the (100) AlBeZnPN4 surface in Pna2_1 was studied in r2SCAN, where its surface energy equals 1.8 J/m².

Within r2SCAN, Al3InSb4 in P3m1 is found to have a calculated band gap of 1.0 eV.